Simulation summary

Task: estimate the HSE06 result for a complex of a substitutional Zn impurity at the Al site and a substitutional Zn impurity at the Al site in AlN (charge -1, spin 1/2, about Cs symmetry, nucleus: Al with 4 N at 1.87 to 1.91 Å, 4.36 Å from the atom with the most spin, mean of 2 alike).
Answer: ²⁷Al C$_{Q}$ 3.20 MHz, EFG asymmetry (V$_{xx}$ − V$_{yy}$)/V$_{zz}$ 0.83, spin density integrated over the atom's Voronoi cell 0.001 electrons and d-orbital spin population in the atom's PAW sphere 0.001 electrons